Computed values

V_O+NH near the interface of amorphous La2O3 on amorphous SiO2, z = 1.8 Å into amorphous La2O3, with z = 0 at interface 1 by hybrid DFT (HSE06) (remark: one site in one model; the passivant doesn't stay bonded at the defect) -> spin-only total magnetic moment of the supercell, charge state +3 1 μB, largest Hirshfeld-projected spin on any one atom, an N atom, charge state +3 0.57 μB